Computed values

| Formula | Symmetry | System | Theory | Remark | Result |
|---|---|---|---|---|---|
| V2MoRu intermetallic | Fm-3m, cubic | at 6 GPa | LDA (VWN)+SOC | - | N(E) within ~0.2 eV of EF 0.545 states/eV per atom |
| Ti | Im-3m, cubic | - | LDA | - | N(E) within ~0.2 eV of EF 2.302 states/eV per atom; average Fermi velocity 2.982 10⁵ m/s |
| body-centered cubic K | - | - | PBEsol+SOC | - | N(E) within ~0.2 eV of EF 0.736 states/eV per atom; average Fermi velocity 8.364 10⁵ m/s |
| lutetium niobium selenide LuNbSe6 | Pm, monoclinic | at 3 GPa | PBE+D3(BJ) | - | N(E) within ~0.2 eV of EF 0.247 states/eV per atom |
| CrMnAs2 | P-3m1 | - | r²SCAN | - | N(E) within ~0.2 eV of EF 0.417 states/eV per atom; average Fermi velocity 5.369 10⁵ m/s; spin polarisation near the Fermi level 19.96 %; maximum site-projected spin moment 3.546 μ_B |
| titanium niobium nitride Ti2NbN3 | P-3m1, trigonal | +1.5% uniaxial strain along [0001] | LAK | - | N(E) within ~0.2 eV of EF 0.441 states/eV per atom |
| InCrCN | P4/mmm, tetragonal | - | AM05 | - | N(E) within ~0.2 eV of EF 0.576 states/eV per atom; average Fermi velocity 3.414 10⁵ m/s; spin polarisation near the Fermi level 57.72 %; maximum site-projected spin moment 2.729 μ_B |
| InGa2SbBi2 | P3m1 | - | AM05 | - | N(E) within ~0.2 eV of EF 0.072 states/eV per atom |
| B1 VC | - | - | PBEsol | - | N(E) within ~0.2 eV of EF 0.541 states/eV per atom; average Fermi velocity 4.845 10⁵ m/s |
| CsCl-type CuZr | - | +1% uniaxial strain along [110] | revPBE | - | N(E) within ~0.2 eV of EF 1.398 states/eV per atom; average Fermi velocity 2.930 10⁵ m/s |
| 4H hexagonal Ag | - | +3% shear strain between [0001] and [11-20] | PBE+D3(BJ) | doubtful: the differences between the cells may be largely numerical noise or rounding | N(E) within ~0.2 eV of EF 0.275 states/eV per atom |
| zirconium nitride ZrN | P63/mmc, hexagonal | -1.5% biaxial strain in the (0001) plane, other dimensions held | WC | - | N(E) within ~0.2 eV of EF 0.277 states/eV per atom |
| titanium tantalum silicide TiTa2Si6 | C222, orthorhombic | -3% uniaxial strain along [010], other dimensions held | LDA | - | N(E) within ~0.2 eV of EF 0.218 states/eV per atom; strain energy per atom 16.85 meV atom⁻¹; stress along the uniaxial loading direction (positive for tension) -13.68 GPa |
| NiAs-type ScTe | P63/mmc | +3% biaxial strain in the (0001) plane, other dimensions held | PBE | - | N(E) within ~0.2 eV of EF 0.854 states/eV per atom; strain energy per atom 17.70 meV atom⁻¹; mean in-plane stress (negative in compression) 3.345 GPa |
| C40 NbSi2 | P6422, hexagonal | - | r²SCAN | - | N(E) within ~0.2 eV of EF 0.362 states/eV per atom |
| V2CSi | R-3m, rhombohedral | - | LDA | doubtful: the average over energy may be far from the value at the Fermi level itself, and can even change the other way | N(E) within ~0.2 eV of EF 0.987 states/eV per atom |